According to r2SCAN, InMg₄Sr in Pmma, #51 has an ε1 at 633 nm of -19 and a dielectric loss factor ε″ at 633 nm wavelength of 31.
According to r2SCAN, BaAgZn2 in R3m has an ε1 at 633 nm of -11 and a dielectric loss factor ε″ at 633 nm wavelength of 8.7.